DFT results

BaAs2Bi in C2/m | LMBJ | calculated band gap Eg 0.38 eV